Simulation summary

Calculations on Cu2O3 [R-3c] with r²SCAN+U yield a ΔHf of -0.5 eV per atom.
With DFT (r2SCAN), we obtain for the (120) face of SnO2 [Fdd2] a γ_surf of 0.7 J m⁻².
Calculations on CuPt-ordered Ga0.5Al0.5As with G₀W₀@r²SCAN (with r²SCAN's spin-orbit coupling added) yield a computed direct bandgap Eg,dir (G0W0 with SOC) of 1.88 eV and a computed energy difference between the lowest direct and fundamental quasiparticle gaps (G₀W₀ including spin–orbit coupling) of 0.00 eV.
Calculations on MgC2O4 [P2_1/c] with DFT (r2SCAN) yield a density ρ of 2.64 g/cm3, a ΔE vs. competing phases of 95 meV atom⁻¹ and a cohesive energy of the solid of 5.82 eV per atom.
Calculations on Ta2O2(Se2O5)(SeO3)2 [Pc] with TASK yield a computed energy difference ΔEg between the smallest direct and fundamental band gaps in TASK of 0.00 eV.
Calculations on Ag2MgSiTe4 [I-4] with AMSET without the carriers' screening of phonons (r²SCAN's bands fitted to HSE06's, with spin-orbit coupling) yield an n-type Seebeck coefficient S (10¹⁹ cm⁻³, 600 K, AMSET) of -315 μV K⁻¹ and a polar optical phonon scattering rate of electrons in the pure crystal at 600 K of 61.5 per ps.
Calculations on Li7NbO6 [R3] with hybrid DFT (HSE06) yield a lattice thermal conductivity along the a axis at room temperature from the Boltzmann transport equation with HSE06 of 3.05 W/m-K, a phononic thermal conductivity κph parallel to the crystallographic b axis at room temperature from the BTE at the HSE06 level of 3.05 W/m-K, a phonon thermal conductivity along c at room temperature from Boltzmann transport calculations with the HSE06 hybrid functional of 4.22 W/m-K, a cutoff MFP giving half of the total lattice thermal conductivity at room temperature by the BTE with the HSE06 hybrid functional of 16.9 nm, an average isotopically pure lattice thermal conductivity at room temperature (BTE, HSE06) of 3.45 W/m-K and a relative contribution of four-phonon processes to the scattering of heat-carrying modes at room temperature, from the Boltzmann transport equation with HSE06 of 9.5 %.
With DFT (r2SCAN), we obtain for Hf5C4N [R-3m] a mean atomic volume of 12 Å³/atom.
Calculations on Ca2MnTiO6 [P2_1/c] with DFT (r2SCAN) yield a phonon mean free path at 50% cumulative lattice thermal conductivity at room temperature (BTE, r2SCAN) of 27.4 nm and a four-phonon scattering fraction for heat-carrying modes at room temperature from the Boltzmann transport equation with r2SCAN of 7.1 %.
Calculations on Mg2WPt9 [P4/mmm] with DFT (r2SCAN) yield an inverse absorption coefficient α⁻¹ at 30.4 nm from time-dependent density functional theory of 10.9 nm, an inverse absorption coefficient α⁻¹ at 58.4 nm from time-dependent density functional theory of 5.0 nm, a TD-DFT reflectivity R at λ = 30.4 nm of 1.85 %, a TD-DFT reflectivity R at λ = 58.4 nm of 20.9 % and an absorption length ratio L_abs(30.4 nm)/L_abs(58.4 nm) of 2.19.
Calculations on Cu3SI2 [Imm2] with the Boltzmann equation for a metal (on r²SCAN's electron-phonon coupling, with PBEsol's spin-orbit correction) yield a r2SCAN electron mean free path at room temperature, including any spin-orbit correction of 4.1 nm, a ρph(300 K) of 66.96 μΩ cm, an electrical resistivity of a square nanowire 8 nm wide at room temperature (r2SCAN, with any SOC correction) of 79.7 μΩ cm, a Drude momentum relaxation time of electrons at room temperature in r2SCAN, with any spin-orbit coupling correction included of 12.0 fs, a ratio of worst-direction to best-direction resistivity in r2SCAN, after any SOC correction of 1.39 and an electrical resistivity due to phonon scattering at room temperature in the direction of highest conductivity (r²SCAN plus any spin-orbit coupling correction) of 56.17 μΩ cm.
Calculations on CaPtTeO6 [P312] with DFT (r2SCAN) yield a magnetization M of 0.0 μB per atom.
With HSE06, on the structure from r²SCAN, of the electrons alone, at long wavelengths, we obtain for NiWO4 [P2/c] an index of refraction (n) of 2.240 and a birefringence of 0.128.
Calculations on LuFeC2 [Amm2] with r²SCAN, from the optical spectrum yield an intraband plasma frequency of 3.38 eV.
With DFT (r2SCAN), we obtain for the (0001) face of YMg2Au3 [P-3m1] a γ_surf of 1.0 J m⁻².
With DFT (r2SCAN), we obtain for Ba3Sr4O7 [Immm] a ΔHf of -2.8 eV per atom.
With DFT (r2SCAN), we obtain for Ca3ZnO4 [Cm] a compression modulus of 88 GPa.
Calculations on LiTa3B8 [P6/mmm] with DFT (r2SCAN) yield a shear modulus of 145.2 GPa and a Young's modulus E of 351 GPa.
Calculations on TaMo7 [Immm] with DFT (r2SCAN) yield a shear modulus of 121 GPa and a Young's modulus E of 314 GPa.
Calculations on the (20-1) face of LaSc3Te6 [P2_1/m] with r²SCAN+rVV10 yield a γ_surf of 0.6 J m⁻².
With hybrid DFT (HSE06), we obtain for SrNiTeO6 [P312] a computed band-gap energy of 3.2 eV.
Calculations on ilmenite NaBiO3 with strained cells' stresses (r²SCAN) yield a longitudinal modulus M passed to AMSET of 110 GPa.
Experiment gives HfSiO4 (I41/amd) a density of 6.97 g/cm³ (hafnon, calculated from X-ray cell, synthetic). Calculations on HfSiO4 [I41/amd] with DFT (r2SCAN) yield a density ρ of 6.95 g/cm3, a ΔE vs. competing phases of -40 meV atom⁻¹ and a cohesive energy of the solid of 7.18 eV per atom.
With DFT (r2SCAN), we obtain for Co2VAl [Fm-3m] a width of the hyperbolic energy window of 0.00 eV, a chroma of 5, a CIE L* of 85, an a* of -5, a CIELAB yellow-blue coordinate b* of -1 and a plasma energy (minimum over polarisation directions) of 2.75 eV.